{"compound": "amorphous InGaZnO₄ (a-InGaZnO₄)", "system": "O atom (bonded to 1 In, 1 Ga and 1 Zn; 3.12 Å from the defect) at an O vacancy holding one H (charge +1; as H on metal; the missing O was bonded to 3 In and 1 Zn; nearest metals Zn at 2.1 Å, In at 2.1 Å, In at 2.6 Å, In at 2.8 Å and Ga at 3.0 Å)", "method": "HSE06 on r2SCAN geometries", "remark": "such values missed their lab check; a learned potential made the glass; the structure isn't a minimum in HSE06", "quadrupole coupling C_Q of ¹⁷O [MHz]": 5.13}
{"compound": "W_Ru in RuSi(110) (CsCl type, Ru/Si termination, depth 2.2 Å)", "method": "BEEF-vdW on rescaled rev-vdW-DF2 geometries", "remark": "the same calculation in rev-vdW-DF2 missed its lab check on pure metals", "substitution energy (W taken from solid W, Ru returned to solid Ru) [eV]": 2.12, "segregation energy (from the like site 4.2 Å deep, negative if this site is favored) [eV]": 0.32}
{"compound": "gas-phase dissociative ionization e⁻ + HNEtMe → NHEt⁺ (rearranged) + CH3 + 2 e⁻", "system": "parent molecule: ethylmethylamine", "method": "B2GP-PLYP-D3(BJ)//ωB97X-D3(BJ)", "remark": "this method's mean absolute error is over its lab check's limit", "thermochemical threshold energy at 0 K [eV]": 8.64}
{"compound": "decomposition of adsorbed Mo(NH)I₂ to adsorbed MoI₂ and NH over the Mo/N-terminated (001) surface of β-Mo₂N", "method": "RPBE//rev-vdW-DF2", "remark": "this method puts whole depositions too far uphill; the program warned about an electronic state", "reaction energy (each species adsorbed separately) [eV]": 0.17}
{"compound": "clean Mo(110)", "system": "ordered monolayer of the phosphonic acid C12H27O3P (R-PO(OH)2 → RPO3H* + ½ H2, R = dodecyl)", "method": "rev-vdW-DF2", "remark": "not checked against measurements; a small difference, which magnifies errors", "reaction energy per added molecule (on going from 3.58 to 4.09 per nm², negative if favourable) [eV]": -4.0, "reaction energy per added molecule (on going from 4.09 to 4.77 per nm², negative if favourable) [eV]": -4.7}
{"compound": "wurtzite gallium mononitride", "space_group": "P6₃mc", "system": "B substituting for Ga, charge 0, C3v symmetry, local vibrational mode: the 4th highest of 4, in a phonon gap", "method": "DFT (r2SCAN)", "share of the mode's kinetic energy (on the defect's B)": 0.22, "share of the mode's kinetic energy (on an N 1.68 Å from the defect's B)": 0.17, "share of the mode's kinetic energy (on an N 1.67 Å from the defect's B)": 0.16, "share of the mode's kinetic energy (on an N 1.66 Å from the defect's B, the higher in share of 2 such)": 0.13, "share of the mode's kinetic energy (on an N 1.66 Å from the defect's B, the lower in share of 2 such)": 0.12, "angle of the motion from the c axis (for the defect's B) [degrees]": 27}
{"compound": "amorphous In-Ga-Zn oxide (In:Ga:Zn = 3:1:2)", "system": "In atom (neighbours O at 2.10, 2.16, 2.16 and 2.24 Å; nearest metal Zn at 3.01 Å; 2.1 Å from the defect) with the most spin in its sphere at an O vacancy (charge +1; the missing O was bonded to 3 In and 1 Zn; nearest metals Zn at 1.7 Å, In at 2.1 Å, In at 2.4 Å, In at 2.7 Å and In at 3.4 Å)", "method": "LAK on r2SCAN geometries", "remark": "not checked against measurements; a learned potential made the glass; it may ionize in a larger cell; the isotropic part lacks core polarization; this form is never the stable one in HSE06", "isotropic ¹¹⁵In hyperfine coupling [MHz]": 3318, "principal ¹¹⁵In hyperfine value (smallest in size) [MHz]": 3239, "principal ¹¹⁵In hyperfine value (middle in size) [MHz]": 3248, "principal ¹¹⁵In hyperfine value (largest in size) [MHz]": 3466}
{"compound": "diamond cubic elemental silicon", "space_group": "Fd-3m", "system": "interstitial He atom, in the lowest-energy configuration along its migration path", "method": "DFT (r2SCAN)", "remark": "this method missed its lab check", "relaxation volume (charge 0) [Å³]": 4.4}